Calculations on IrMn3Zr2 in R-3m, no. 166 with r2SCAN meta-GGA yield a volume of 16.3 Å³ per atom.
With r2SCAN+rVV10, we obtain for Ca2(O2)Br3 in C2/m a quadrupole coupling size (O) of 13.7 MHz and a highest NQR line (O) of 3.67 MHz.
With r2SCAN meta-GGA, we obtain for Li4YOsO6 in C2 an energy above hull of 35 meV/atom, a cohesive energy of 5.19 eV/atom, a density of 5.40 g/cm³ and a formation energy with spin-orbit coupling of -2.228 eV/atom.
With r2SCAN+U, we obtain for LaW4O12 in Im-3m a highest NQR line (O) of 0.505 MHz.
Calculations on KCuFeBr5 in P1 with r2SCAN+U+rVV10 yield a volume of 28.9 Å³ per atom.
Calculations on Cu2CdSn3S8 in R-3m with r2SCAN meta-GGA yield an electrons per atom (filled shells, Sn 5p) of 2.0, an electrons per atom (filled shells, S 3p) of 4.7 and a band centre from the valence band top (filled shells, S 3p) of -2.93 eV.
Calculations on Pb4EuSb3O13 in Cm with HSE06 hybrid DFT yield a theoretical band gap of 2.50 eV.
With r2SCAN meta-GGA, we obtain for InZn2Rh5La2 in P4/mbm, no. 127 a field gradient Vzz (La) of 10.9 ×10²¹ V/m², a field gradient's asymmetry (La) of 0.22, a quadrupole coupling size (La) of 54.3 MHz, a highest NQR line (La) of 11.6 MHz, a field gradient Vzz (Zn) of -6.35 ×10²¹ V/m² and a field gradient's asymmetry (Zn) of 0.48.
With r2SCAN meta-GGA, we obtain for Mg5PdPt4 in P4/mmm a permittivity at 633 nm (ε1) of -10 and a permittivity at 633 nm (ε2) of 15.
Calculations on BNH2F2 in Cmc21, no. 36 with r2SCAN+rVV10 yield a quadrupole coupling size (N) of 1.10 MHz, a highest NQR line (N) of 1.08 MHz, a field gradient Vzz (H) of 3.20 ×10²¹ V/m², a field gradient's asymmetry (H) of 0.01, a quadrupole coupling size (H) of 0.221 MHz and a highest NQR line (H) of 0.166 MHz.
Calculations on Ru2CoV in P4/mmm, no. 123 with r2SCAN meta-GGA yield a log moment slope with log volume of 3.40 and a hydrostatic bulk modulus of 261 GPa.
Calculations on Pu3BiRb4Se8 in R-3m, no. 166 with r2SCAN+rVV10 yield an other spins edge below the valence band top of 1.12 eV and an other spins edge above the conduction band bottom of 0.66 eV.
With r2SCAN meta-GGA, we obtain for Co3Zr2Ge2 in R3m, no. 160 a states at the Fermi level per eV per atom of its element (Zr 4d) of 0.46, a states at the Fermi level per eV per atom of its element (Co 3d) of 0.77, a states at the Fermi level per eV per atom of its element (Ge 4s) of 0.013 and a states at the Fermi level per eV per atom of its element (Ge 4p) of 0.31.
With r2SCAN+rVV10, we obtain for IBr2 in P-1, no. 2 an electrons per atom (filled shells, I 5p) of 4.5, a band centre from the valence band top (filled shells, I 5p) of -2.80 eV, an electrons per atom (filled shells, Br 4p) of 5.2 and a band centre from the valence band top (filled shells, Br 4p) of -1.96 eV.
With r2SCAN meta-GGA, we obtain for Ni3Y5 in P63/mcm, no. 193 a permittivity at 633 nm (ε1) of -1.5 and a permittivity at 633 nm (ε2) of 19.
Calculations on C16H12O3 in P21 with r2SCAN+rVV10 shifted to the HSE06 gap yield a refractive index at long wavelengths of 1.90, an electronic permittivity of 3.60, a refractive index at 589 nm of 2.04, a birefringence at long wavelengths of 0.252, a birefringence at 589 nm of 0.247 and an onset of direct absorption at 1 per μm of 2.49 eV.